Q: What does SevenNet-l3i5 (machine-learned potential) give for monoclinic Au4Cr [C2/m, monoclinic] (biaxial ε∥ = +3%, (001) plane)?
A: The Γ-point frequency of the computational cell's topmost phonon branch is 143.8 cm-1.

Task: estimate the HSE06 result for orthorhombic PdY [Cmcm, orthorhombic] (remark: without LO-TO splitting).
Answer: maximum zone-center phonon frequency (no LO-TO splitting) 168 cm-1

Q: What does AM05 give for hexagonal Zn5Sr [P6/mmm, hexagonal]?
A: The DOS within ~0.4 eV of EF is 0.360 states/eV per atom.

Q: What does PBEsol give for orthorhombic Cd4MgSSe4 [Imm2, orthorhombic]?
A: The calculated Eg^dir is 0.836 eV.

Task: estimate the PET-MAD-S 1.6 (machine-learned potential) result for rhombohedral ordered CaMg0.5Zn1.5 [R-3m, rhombohedral].
Answer: K0 41 GPa

Q: What does HSE06 give for trigonal SnLaSbS6 [P312, trigonal]?
A: The mean atomic volume is 25 Å³ per atom.

Q: What does HSE06 give for cubic Ni4AlCa [F-43m, cubic] (at the lattice parameters of CaMgNi4) (remark: without LO-TO splitting)?
A: The maximum zone-center phonon frequency (no LO-TO splitting) is 295 cm-1.

Q: What does PBEsol on HSE06 bands + spin-orbit coupling give for InGa2P2As [I-4m2] (at 1.5 GPa)?
A: The 300 K electron mobility averaged over x, y and z is 2966 cm2/V·s, the μe in the basal plane at 300 K is 3104 cm2/V·s, the 300 K electron mobility along the crystallographic c-axis is 2691 cm2/V·s, the directionally averaged hole mobility at 300 K is 366.2 cm2/V·s, the hole mobility perpendicular to the c axis at 300 K is 403.2 cm2/V·s and the hole mobility parallel to c at T = 300 K is 292.2 cm2/V·s.

Q: What does PBEsol give for orthorhombic Be4SO3 [Amm2, orthorhombic] (biaxial ε∥ = +2%, (001) plane) (remark: without LO-TO splitting)?
A: The maximum zone-center phonon frequency (no LO-TO splitting) is 883 cm-1.

Q: What does r2SCAN give for rhombohedral BSiAsN4 [R3, rhombohedral]?
A: The mean atomic volume is 13 Å³ per atom.

Task: estimate the vdW-DF-C09 result for tetragonal Ru2LaGeP [I4mm, tetragonal].
Answer: DOS within ~0.2 eV of EF 0.450 states/eV per atom

Task: estimate the r2SCAN+SOC result for orthorhombic Pt2B [Pnnm, orthorhombic].
Answer: DOS within ~0.2 eV of EF 0.242 states/eV per atom